1. gas-phase reaction Ir2Cl6 → 2 IrCl3: PBE0-D3(BJ) (remark: not checked against measurements; an entropy counts only the lowest spin's states; a ground state's spin is unsure) dissociation enthalpy ΔH_diss at 298 K 216.4 kJ mol⁻¹, reaction entropy ΔS at T = 298 K and p = 1 bar 216 J/(mol K)